Simulation summary

| Compound | Symmetry | Theory | Result |
|---|---|---|---|
| V₂O₃F | Amm2, #38 | r²SCAN+U | mean Bader charge (V) 2.12 e; mean Bader charge (O) -1.15 e; mean Bader charge (F) -0.77 e |
| VPd₃ | P6₃/mmc, #194 | DFT-r2SCAN | mean Bader charge (V) 1.28 e; mean Bader charge (Pd) -0.43 e |
| SrAg₆Al₆ | Immm, #71 | DFT-r2SCAN | mean Bader charge (Sr) 1.32 e; mean Bader charge (Ag) -0.79 e; mean Bader charge (Al) 0.57 e |
| Mo2AlGe3 | P1 | DFT-r2SCAN | mean Bader charge (Mo) -0.07 e; mean Bader charge (Al) 1.55 e; mean Bader charge (Ge) -0.47 e |
| Sc₄RhPt₂Zn | R-3m, #166 | DFT-r2SCAN | mean Bader charge (Sc) 1.62 e; mean Bader charge (Rh) -1.47 e; mean Bader charge (Pt) -2.14 e; mean Bader charge (Zn) -0.73 e |
| ScMgAl₂ | Cmcm, #63 | DFT-r2SCAN | mean Bader charge (Sc) 1.26 e; mean Bader charge (Mg) 1.47 e; mean Bader charge (Al) -1.37 e |
| Ca₃WN₃ | Cmcm, #63 | DFT-r2SCAN | mean Bader charge (Ca) 1.41 e; mean Bader charge (W) 1.02 e; mean Bader charge (N) -1.75 e |
| TaNb₈ | I4/mmm, #139 | DFT-r2SCAN | mean Bader charge (Ta) -0.15 e; mean Bader charge (Nb) 0.02 e |
| Fe3Ni3Si2 | Pmmm | DFT-r2SCAN | mean Bader charge (Fe) 0.26 e; mean Bader charge (Ni) -0.31 e; mean Bader charge (Si) 0.07 e |
| YMnGa₂ | Cmcm, #63 | DFT-r2SCAN | mean Bader charge (Y) 1.59 e; mean Bader charge (Mn) 0.06 e; mean Bader charge (Ga) -0.82 e |
| AuSCl | P-1, #2 | r²SCAN+rVV10 | mean Bader charge (Au) 0.45 e; mean Bader charge (S) -0.05 e; mean Bader charge (Cl) -0.40 e |
| La₃MgIn₂ | P4/mmm, #123 | DFT-r2SCAN | mean Bader charge (La) 1.07 e; mean Bader charge (Mg) -0.54 e; mean Bader charge (In) -1.34 e |